DFT results

Calculations on Ca₂Ni₃CuAs₄ in P4̄m2, no. 115 with r2SCAN yield an Im ε_inter at ħω = 3 eV of 10 and an Im ε_inter at ħω = 5 eV of 8.2.
With r2SCAN, we obtain for LaRhAgSn₂ in P4/nmm, no. 129 an Im ε_inter at ħω = 0.5 eV of 50, an Im ε_inter at ħω = 0.75 eV of 37, an Im ε_inter at ħω = 1 eV of 25, an Im ε_inter at ħω = 1.25 eV of 20, an Im ε_inter at ħω = 1.5 eV of 14 and an Im ε_inter at ħω = 2 eV of 12.
With r2SCAN, we obtain for Sc₂PtCu₂ in Immm, no. 71 an Im ε_inter at ħω = 3 eV of 13 and an Im ε_inter at ħω = 5 eV of 7.8.
Calculations on TiZnInGa in Pmmm, no. 47 with r2SCAN yield an Im ε_inter at ħω = 3 eV of 16 and an Im ε_inter at ħω = 5 eV of 15.
With r2SCAN, we obtain for Ca₂Pd₂P in Immm, no. 71 an Im ε_inter at ħω = 3 eV of 7.5 and an Im ε_inter at ħω = 5 eV of 6.3.
Calculations on CuSn2S4 in Fd-3m with r2SCAN yield an Im ε_inter at ħω = 0.5 eV of 1.4, an Im ε_inter at ħω = 0.75 eV of 2.3, an Im ε_inter at ħω = 1 eV of 0.30, an Im ε_inter at ħω = 1.25 eV of 0.39, an Im ε_inter at ħω = 1.5 eV of 3.0 and an Im ε_inter at ħω = 2 eV of 5.1.
Calculations on BiMg2O4 in C2/m with r2SCAN yield an Im ε_inter at ħω = 0.5 eV of 0.00, an Im ε_inter at ħω = 0.75 eV of 0.00, an Im ε_inter at ħω = 1 eV of 0.00, an Im ε_inter at ħω = 1.25 eV of 0.00, an Im ε_inter at ħω = 1.5 eV of 0.00 and an Im ε_inter at ħω = 2 eV of 0.00.
Calculations on PdCu₅Zn₆ in Cmmm, no. 65 with r2SCAN yield an Im ε_inter at ħω = 0.5 eV of 105, an Im ε_inter at ħω = 0.75 eV of 26, an Im ε_inter at ħω = 1 eV of 9.1, an Im ε_inter at ħω = 1.25 eV of 4.4, an Im ε_inter at ħω = 1.5 eV of 2.4 and an Im ε_inter at ħω = 2 eV of 1.3.
Calculations on Y2Ni3Si in P63/mmc with r2SCAN yield an Im ε_inter at ħω = 0.5 eV of 53, an Im ε_inter at ħω = 0.75 eV of 43, an Im ε_inter at ħω = 1 eV of 33, an Im ε_inter at ħω = 1.25 eV of 33, an Im ε_inter at ħω = 1.5 eV of 28 and an Im ε_inter at ħω = 2 eV of 21.
Calculations on IrAgZn2 in Fm-3m with r2SCAN yield an Im ε_inter at ħω = 3 eV of 7.2 and an Im ε_inter at ħω = 5 eV of 5.4.
Calculations on TiNbNi in Fmmm with r2SCAN yield an Im ε_inter at ħω = 0.5 eV of 118, an Im ε_inter at ħω = 0.75 eV of 75, an Im ε_inter at ħω = 1 eV of 56, an Im ε_inter at ħω = 1.25 eV of 52, an Im ε_inter at ħω = 1.5 eV of 41 and an Im ε_inter at ħω = 2 eV of 28.
With r2SCAN, we obtain for YPd₂AgGa₂ in P3̄m1, no. 164 an Im ε_inter at ħω = 3 eV of 5.6 and an Im ε_inter at ħω = 5 eV of 6.3.
Calculations on CoCu3Ga6 in P3m1 with r2SCAN yield an Im ε_inter at ħω = 0.5 eV of 33, an Im ε_inter at ħω = 0.75 eV of 43, an Im ε_inter at ħω = 1 eV of 35, an Im ε_inter at ħω = 1.25 eV of 27, an Im ε_inter at ħω = 1.5 eV of 28 and an Im ε_inter at ħω = 2 eV of 26.
With r2SCAN, we obtain for LaSn4 in Imma an Im ε_inter at ħω = 3 eV of 13 and an Im ε_inter at ħω = 5 eV of 5.8.
With r2SCAN, we obtain for Zr₂Pt₂Bi in P4/mbm, no. 127 an Im ε_inter at ħω = 0.5 eV of 75, an Im ε_inter at ħω = 0.75 eV of 67, an Im ε_inter at ħω = 1 eV of 51, an Im ε_inter at ħω = 1.25 eV of 39, an Im ε_inter at ħω = 1.5 eV of 27 and an Im ε_inter at ħω = 2 eV of 23.
Calculations on Ba2Sr4As3F2 in I4/mmm with r2SCAN+rVV10 yield an Im ε_inter at ħω = 3 eV of 6.8 and an Im ε_inter at ħω = 5 eV of 5.4.
Calculations on YbPtGe2 in Immm with r2SCAN yield an Im ε_inter at ħω = 0.5 eV of 61, an Im ε_inter at ħω = 0.75 eV of 52, an Im ε_inter at ħω = 1 eV of 26, an Im ε_inter at ħω = 1.25 eV of 21, an Im ε_inter at ħω = 1.5 eV of 20 and an Im ε_inter at ħω = 2 eV of 16.
With r2SCAN+rVV10, we obtain for BaSrAs₃ in Cmmm, no. 65 an Im ε_inter at ħω = 3 eV of 11 and an Im ε_inter at ħω = 5 eV of 7.3.
Calculations on MgNi₄Al₈ in I4/mmm, no. 139 with r2SCAN yield an Im ε_inter at ħω = 3 eV of 17 and an Im ε_inter at ħω = 5 eV of 9.8.
With r2SCAN, we obtain for Sr₂IrAl₂ in R3̄m, no. 166 an Im ε_inter at ħω = 0.5 eV of 21, an Im ε_inter at ħω = 0.75 eV of 25, an Im ε_inter at ħω = 1 eV of 17, an Im ε_inter at ħω = 1.25 eV of 17, an Im ε_inter at ħω = 1.5 eV of 11 and an Im ε_inter at ħω = 2 eV of 7.8.
With r2SCAN, we obtain for La₂Pd₃CuP₄ in P4̄m2, no. 115 an Im ε_inter at ħω = 0.5 eV of 52, an Im ε_inter at ħω = 0.75 eV of 47, an Im ε_inter at ħω = 1 eV of 27, an Im ε_inter at ħω = 1.25 eV of 18, an Im ε_inter at ħω = 1.5 eV of 12 and an Im ε_inter at ħω = 2 eV of 11.
Calculations on Au3Zn in I41/acd with r2SCAN yield an Im ε_inter at ħω = 3 eV of 8.7 and an Im ε_inter at ħω = 5 eV of 4.7.
Calculations on tetragonal zirconium trialuminide with r2SCAN yield an Im ε_inter at ħω = 3 eV of 17 and an Im ε_inter at ħω = 5 eV of 14.
With r2SCAN, we obtain for Ca₂Cu₃AuAs₄ in P4̄m2, no. 115 an Im ε_inter at ħω = 0.5 eV of 50, an Im ε_inter at ħω = 0.75 eV of 31, an Im ε_inter at ħω = 1 eV of 16, an Im ε_inter at ħω = 1.25 eV of 10, an Im ε_inter at ħω = 1.5 eV of 6.8 and an Im ε_inter at ħω = 2 eV of 12.
Calculations on Cu₈Ga in I4/mmm, no. 139 with r2SCAN yield an Im ε_inter at ħω = 0.5 eV of 79, an Im ε_inter at ħω = 0.75 eV of 26, an Im ε_inter at ħω = 1 eV of 11, an Im ε_inter at ħω = 1.25 eV of 6.4, an Im ε_inter at ħω = 1.5 eV of 3.6 and an Im ε_inter at ħω = 2 eV of 4.4.
Calculations on BaRhAl₁₁ in C2/m, no. 12 with r2SCAN yield an Im ε_inter at ħω = 0.5 eV of 116, an Im ε_inter at ħω = 0.75 eV of 82, an Im ε_inter at ħω = 1 eV of 68, an Im ε_inter at ħω = 1.25 eV of 52, an Im ε_inter at ħω = 1.5 eV of 42 and an Im ε_inter at ħω = 2 eV of 29.
Calculations on YSc₂Cu₉ in R3̄m, no. 166 with r2SCAN yield an Im ε_inter at ħω = 3 eV of 9.0 and an Im ε_inter at ħω = 5 eV of 6.2.
With r2SCAN, we obtain for Pd₅PtSn₂ in Pbam, no. 55 an Im ε_inter at ħω = 0.5 eV of 44, an Im ε_inter at ħω = 0.75 eV of 39, an Im ε_inter at ħω = 1 eV of 40, an Im ε_inter at ħω = 1.25 eV of 54, an Im ε_inter at ħω = 1.5 eV of 56 and an Im ε_inter at ħω = 2 eV of 36.
With r2SCAN, we obtain for CuAuGa in I4mm an Im ε_inter at ħω = 0.5 eV of 26, an Im ε_inter at ħω = 0.75 eV of 32, an Im ε_inter at ħω = 1 eV of 58, an Im ε_inter at ħω = 1.25 eV of 31, an Im ε_inter at ħω = 1.5 eV of 20 and an Im ε_inter at ħω = 2 eV of 8.6.
Calculations on La₂MgNi in P4/mmm, no. 123 with r2SCAN yield an Im ε_inter at ħω = 0.5 eV of 72, an Im ε_inter at ħω = 0.75 eV of 41, an Im ε_inter at ħω = 1 eV of 27, an Im ε_inter at ħω = 1.25 eV of 24, an Im ε_inter at ħω = 1.5 eV of 22 and an Im ε_inter at ħω = 2 eV of 20.
With r2SCAN, we obtain for Ba₄SnP in P4/mmm, no. 123 an Im ε_inter at ħω = 3 eV of 10 and an Im ε_inter at ħω = 5 eV of 5.2.
With r2SCAN, we obtain for Mg4Rh3Pd in I4/mmm an Im ε_inter at ħω = 3 eV of 8.8 and an Im ε_inter at ħω = 5 eV of 5.3.